DFT results

We ran HSE06 on the Fe_Si defect in Si2CN4 (silicon carbodiimide nitride) (Aea2) and found that its distance from the Fe atom to its nearest neighbour, N (charge -2) is 1.95 Å and its displacement of the Fe atom from the lattice site (charge -2) is 0.26 Å.